First-principles data

| Crystal | Symmetry | Case | Functional | Electron affinity χ [eV] | observed |
|---|---|---|---|---|---|
| monoclinic Bi2O3 (010) | - | 12.1 Å thick film | PBE+D4 | 2.8 | - |
| wurtzite GaP | P63mc | (10-10) surface, 13.3 Å film | PW91 | 3.9 | GaP (F-43m): electron affinity 4 eV (300 K) |
| Pb5S4Te | R-3m | (11-20) surface, 4.3 Å film | optB86b-vdW | 3.4 | - |
| stishovite (SiO2) | P42/mnm | (100) surface, 6.3 Å film | r2SCAN meta-GGA | 3.6 | SiO2 (amorphous): electron affinity 0.9 eV (298 K) |